DFT results

1. otherwise bare Si0.5Ge0.5(001)-2×1 surface, biaxially strained by −2.0% to match the in-plane lattice of Si, reaction SiCl3* → SiCl2* + Cl* (decomposition of an adsorbed fragment; the group's Cl moves to a surface Si atom that is two bonds from its site, and its Si atom bonds to a surface Ge atom that is two bonds from its site) at the two atoms of one dimer (Si-SiCl3 and Si-Cl), 2.36 nm² cell: HSE06-D3(BJ)//r2SCAN+rVV10 (remark: not checked against measurements; a state with two lone dangling bonds may have a lower, spin-polarized form; one random arrangement of the alloy) reaction energy 0.03 eV
2. hydroxylated hexagonal La2O3(0001) at a coverage of 10.0 OH per nm², reaction O-H* + TiCl4 → O-TiCl3* + HCl (first ligand exchange), 1.20 nm² cell: rev-vdW-DF2//r2SCAN+rVV10 (remark: not checked against measurements) reaction energy (from the separated reactants to the separated products) -1.35 eV, reaction energy (from the separated reactants to the separated products, at the best site found) -2.06 eV, reaction energy (from the separated reactants to the adsorbed products, before desorption) -1.47 eV, desorption energy of the gaseous product 0.13 eV
3. SiHCl2* → SiCl2* + H* on the Mo/Si-terminated (110) surface of tetragonal MoSi2: r2SCAN+rVV10//rev-vdW-DF2 (remark: not checked against measurements) reaction energy (each species adsorbed separately) -0.07 eV
4. Hacac* → acac* + H* on the Al/Ru-terminated RuAl(110) surface, Hacac: acetylacetone (enol), acac: acetylacetonate: rev-vdW-DF2 (remark: not checked against measurements) reaction energy (each species adsorbed separately) -0.79 eV
5. NH3* → NH2* + H* on Al/Cu-terminated θ-CuAl2(101): rev-vdW-DF2 (remark: not checked against measurements) reaction energy (each species adsorbed separately) -0.33 eV
6. β-Ga2O3(010), hydroxylated, terminal OH 5.8 nm⁻², bridging OH 5.8 nm⁻², reaction O-H* + Ga(NEt2)3 → O-Ga(NEt2)2* + HNEt2 (first ligand exchange), 1.37 nm² cell: HSE06-D3(BJ)//r2SCAN+rVV10 (remark: not checked against measurements; other bonds change too) reaction energy (from the separated reactants to the separated products) 0.00 eV, desorption energy of the gaseous product 1.64 eV
7. elementary step Al(CH3)F* + * → Al(CH3)* + F* on Ni2Al3(10-11) with Al termination: r2SCAN+rVV10//rev-vdW-DF2 (remark: this method puts whole depositions too far uphill) reaction energy (each species adsorbed separately) -0.26 eV
8. clean wurtzite ZnO(10-10) surface, etch step *Zn + *OH + HBr(g) → *Zn-Br + H2O(g) (HBr turning OH into H2O; once the site has reacted with 1 HBr), 1.34 nm² cell: HSE06-D3(BJ)//r2SCAN+rVV10 (remark: not checked against measurements) reaction energy (from the separated reactants to the separated products) -0.56 eV